Q: What does DFT (PBEsol) give for the band of the rock of SiH2 bonded to two Ge (one mode per cell) at the reacting site before the step SiH2* → SiH* + H* (bridging neighbouring atoms of two dimers in one row (Ge and Ge)) on 2×1 Si(001) surface (clean except at the reaction site) (in-plane cell area of 2.4 nm²)?
A: The harmonic frequency is 372 cm⁻¹.

Q: What does PBE0-D3(BJ)//ωB97X-D3(BJ) give for gas-phase protolytic ligand exchange between TaCl5 and CH3C(O)OH forming Ta(CH3C(O)O)Cl4 and HCl (remark: the same calculation in ωB97M-V missed its lab check on activation energies; part of the path wasn't followed, so the barrier may be higher)?
A: The ΔH‡ (298 K, singlet path, vs. separated reactants) is -1.6 kJ/mol.

Task: estimate the optB88-vdW//rev-vdW-DF2 result for the reaction Rh(EtCp)(chd)* + O* → Rh(EtCp)* + cyclo[CH(O)CHCH2CH2CHCH]* on Rh(100) (chd: 1,3-cyclohexadiene) (remark: the same calculation in rev-vdW-DF2 missed its lab check; the path may rise further; only an estimate, as no saddle converged).
Answer: Ea relative to separately adsorbed reactants 0.54 eV

Task: estimate the r2SCAN+rVV10 result for polar orthorhombic (Pca21) ZrO2 with La on 6.25% of the cation sites and compensating vacancies on 1.56% of the O sites (εxx = εyy = -2% referred to the polar phase's (001) plane, this phase's own lowest-energy orientation, one SQS realization, Zr30La2O63) (remark: not checked against measurements).
Answer: energy above the polar Pca2_1 film -22.6 meV per formula unit

Q: What does r2SCAN on r2SCAN+rVV10 geometries give for a C atom (bonded to 2 O and C) of intact adsorbed CF3COOH on F-terminated m-HfO2(-111) (18.3 F nm⁻²) (areal coverage of 0.76 per square nanometer) (remark: the surface is metastable, as it has a lower form; a bond of the surface opens; less sure, as electrons probably drifted into a level that the hole pulls down)?
A: The Bader charge on C in the core-hole state, including the charge of the hole is 0.63 e and the core-hole-induced increase in the adsorbate's Bader electron count (overestimates CT) is 0.16.

Task: estimate the HSE06 on r2SCAN geometries result for an O atom (bonded to 3 In and 1 Zn; 2.66 Å from the defect) at an O vacancy holding one H (charge +1; as H on metal; the missing O was bonded to 3 In; nearest metals In at 2.1 Å, In at 2.2 Å, In at 2.5 Å, Zn at 3.1 Å and Zn at 3.1 Å) in non-crystalline In-Zn oxide of metal composition In:Zn = 2:1 (remark: such values missed their lab check; a learned potential made the glass).
Answer: ¹⁷O NMR quadrupolar coupling parameter C_Q 1.30 MHz

Task: estimate the HSE06 hybrid DFT result for a vacancy of Mo beside O on Se's site in free-standing monolayer 2H-MoSe2 (remark: not checked against measurements).
Answer: pairing energy (energy released on pairing) for neutral defects 0.34 eV

Q: What does r2SCAN meta-GGA give for P at the N position in Al7BN8 in Cm (chemically ordered alloy, host site 2a with 1 B/3 Al coordination, d_avg = 1.83 Å) (remark: this charge state isn't settled; may be far off, from a poor partition)?
A: The QTAIM charge of the P atom with the defect in the -2 charge state is -2.10 e.

Q: What does HSE06 hybrid DFT give for N on O's site near the interface of Al2O3 on Al0.25Ga0.75N(0001) (0.7 Å into the amorphous Al2O3 from interface 1, the Ga face, (0001), of Al0.25Ga0.75N against Al2O3, at a site bonded to 2 Al + 1 Ga) (remark: one site in one model)?
A: The net spin polarization N↑ − N↓ in charge state +1 is 0.00 μB, the d(N–N), shortest bond of the N atom, q = +1 is 1.593 Å and the partial charge of the nitrogen atom from intrinsic atomic orbitals, charge state +1 is -0.66 e.

Task: estimate the rev-vdW-DF2 result for the reaction Ir(C2H4)2(Cp)* + O* → Ir(cyclo[CCHCHCHCH])(C2H4)2* + OH* on Ir(111) precovered with 7.4 O per nm² (in-plane cell area 1.61 nm²) (remark: this method missed its lab check on clean surfaces' barriers).
Answer: Ea relative to separately adsorbed reactants 0.82 eV

Q: What does r2SCAN on r2SCAN+rVV10 geometries give for intact adsorbed AlHMe2 on α-cristobalite SiO2(101) with OSiMe3 and OH coverages of 2.4 and 2.4 nm⁻² (areal coverage of 0.61 per square nanometer) (remark: one of several forms of this termination)?
A: The E_vac(with adsorbate) − E_vac(without adsorbate) is 0.27 eV.

Q: What does LAK on r2SCAN geometries give for an In atom (with a share of the trapped electrons; neighbours O at 2.10, 2.20, 2.27 and 2.29 Å; nearest metal In at 2.83 Å; 3.26 Å from the defect) at interstitial H (charge -1; as a hydroxyl; nearest metals In at 2.6 Å, In at 2.7 Å, In at 2.9 Å, In at 3.2 Å and In at 3.2 Å) in In2O3 in the amorphous phase (remark: such values missed their lab check, which had only other elements; a learned potential made the glass; metals trap two of the electrons, and in HSE06 such forms are almost never as stable as charge +1; includes a lasting rearrangement of the glass)?
A: The C_Q (e²qQ/h) of ¹¹⁵In is -238 MHz and the EFG asymmetry parameter η is 0.28.

Task: estimate the r2SCAN meta-GGA result for an O atom (bonded to 3 In and 1 Zn; 2.70 Å from the defect) at an O vacancy with one H 2.5 Å away (charge -1; as H on metal; the missing O was bonded to 4 In; the metals nearest to the vacant site are In at 1.9 Å, In at 2.0 Å, In at 2.5 Å, In at 2.7 Å and Ga at 3.6 Å) in low-density amorphous InGaZnO4 (5.53 g/cm³) (remark: not checked against measurements; a learned potential made the glass; metals trap two of the electrons, and in HSE06 such forms are almost never as stable as charge +1; includes a lasting rearrangement of the glass; without the cell's charged background, about 0.2 eV higher per unit of positive charge; with the core hole its sign may differ).
Answer: initial-state O 1s core-level shift (CLS) from the mean O binding energy in the defect-free film -0.18 eV and initial-state chemical shift of the O 1s XPS binding energy from the same atom's defect-free value -0.18 eV

Task: estimate the r2SCAN meta-GGA result for K diffusion via vacancies in NiAl in Pm-3m (Al-site substitutional–vacancy pair, vacancy also on the Al site) (remark: not checked against measurements; activation energies built on it missed their lab check).
Answer: migration barrier in all three dimensions 2.68 eV and highest saddle-point energy for solute jumps, relative to the most stable solute–vacancy pair 2.68 eV

Task: estimate the TASK result for a missing O atom near the interface of SiO2 on a relaxed Si0.25Ge0.75(001) substrate (0.3 Å from interface 1 in a-SiO2, coordinated by 2 Si) (remark: one site in one model; shallow levels aren't counted).
Answer: equilibrium defect charge state across the full band gap of Si0.25Ge0.75 0.00 e

Q: What does rev-vdW-DF2//r2SCAN+rVV10 give for the ligand transfer F* + SnCl4 → Cl* + SnFCl3, which hands Cl to a top Li atom (originally bonded to 5 F) on LiF(100) (surface area of 1.18 nm² per cell) (remark: r2SCAN+rVV10 missed its lab check on barriers; no saddle was found)?
A: The activation energy from the adsorbed state is 1.05 eV and the effective barrier including desorption, defined as the largest rise from any state to a later state is 1.05 eV.

Q: What does r2SCAN+rVV10 give for a polar orthorhombic Hf0.5Zr0.5O2(111) thin film (space group Pca2_1) with iridium (111) top and bottom electrodes shorted together (6 cation planes thick, ordered alloy, fcc Ir strained to fit the film, abrupt single-domain model, polarization counted from cubic fluorite, polarized from bottom to top, with one O vacancy just above cation plane 4 from the bottom (by its place in the cubic fluorite), on a site that is threefold in the bulk, one per 45 Å², neutral cell, planes counted from the interface that the polarization points away from) (remark: not checked against measurements; the defect may be spread over several sites)?
A: The band shift due to the defect at cation plane 1, relative to EF is 0.02 eV, the band shift due to the defect at cation plane 2, relative to EF is -0.02 eV, the band shift due to the defect at cation plane 3, relative to EF is -0.29 eV, the band shift due to the defect at cation plane 4, relative to EF is -0.34 eV, the band shift due to the defect at cation plane 5, relative to EF is -0.31 eV and the band shift due to the defect at cation plane 6, relative to EF is -0.09 eV.

Q: What does DFT (PBEsol) give for the In_n cluster (n = 3) adsorbed on a 1T-phase HfS2 monolayer (no reaction with the surface) (remark: the same calculation in r2SCAN+rVV10 missed its lab check)?
A: The relative energy of the upright or heaped isomer with respect to the flat-lying isomer is 0.95 eV.

Q: What does r2SCAN ΔSCF give for an N atom (bonded to 1 N at 1.40 Å and 4 Ti at 1.99 to 2.13 Å; 2.5 Å from the defect's centre; 0.3 Å into the electrode from the electrode's outer plane) at interstitial O (2.3 Å into the electrode from the electrode's outer plane) in a stack of m-phase HfO2(010) film between TiN(001) contacts (remark: atoms' shifts narrowly missed their lab check; one small model of the interface; the stack has a lower, rebuilt form; includes a wider rearrangement of the stack; atoms move off their sites)?
A: The N 1s core-level shift relative to the same atom in the defect-free structure is 0.97 eV.

Q: What does r2SCAN on r2SCAN+rVV10 geometries give for a C atom (in C5H13InNO; bonded to 2 H, N and C) of the adsorbed product of the step O-InMe(dmp)* + H2O → O-In(OH)(dmp)* + CH4 (earlier: InMe2(dmp) binds at O-H and loses Me as CH4; dmp = 3-dimethylaminopropyl) on hydroxylated wurtzite ZnO(0001), with 5.6 bridging OH per nm² (coverage 0.92 per nm²) (remark: the slab has an unscreened polarization field; the product may have lower forms)?
A: The ground-state Bader charge of C is 0.39 e, the Bader charge on C in the core-hole state, including the charge of the hole is -0.73 e and the core-hole-induced increase in the adsorbate's Bader electron count (overestimates CT) is 0.14.

Task: estimate the r2SCAN meta-GGA result for Hf diffusion via vacancies in PtAl2 in Fm-3m (Al-site substitutional–vacancy pair, vacancy also on the Al site) (remark: this method missed its lab check).
Answer: Q at fixed vacancy concentration 0.87 eV

Q: What does ωB97M-V//PBE0-D3(BJ) give for the gas-phase reaction Mo(CO)5(PF3) → Mo(CO)4(PF3) + CO (remark: this method missed its lab check)?
A: The Gibbs energy change on reaction at 500 K and 1 bar is 77 kJ/mol and the Gibbs energy change on reaction at 700 K and 1 bar is 44 kJ/mol.

Q: What does rev-vdW-DF2 give for an ordered monolayer of the alkyne C12H5F17 (R-C≡CH → RCC* + ½ H2, R = 1H,1H,2H,2H-perfluorodecyl) on Cu(100) (clean surface) (2.25 × 10¹⁴ molecules/cm², 1 per cell) (remark: this kind of calculation missed its lab check)?
A: The height of the monolayer's topmost atom above that of the uncoated surface, excluding hydrogen atoms is 9.8 Å.

Q: What does rev-vdW-DF2 give for BH3 on Br/Mo(321) at an Br precoverage of 7.2 atoms/nm² (in-plane cell area 1.11 nm²)?
A: The shortest adsorbate-to-substrate B–Mo bond distance is 2.34 Å, the shortest adsorbate-to-substrate H–Mo bond distance is 1.90 Å and the longest intra-adsorbate B-H bond length is 1.41 Å.